First-principles data

barium tin antimonide (Ba4SnSb4) (P42/nmc)
functional: r²SCAN+rVV10
elastic constant (C11): 54.1 GPa
elastic constant (C12): 29.0 GPa
elastic constant (C13): 18.0 GPa
elastic constant (C33): 58.1 GPa
elastic constant (C44): 12.3 GPa
elastic constant (C66): 28.0 GPa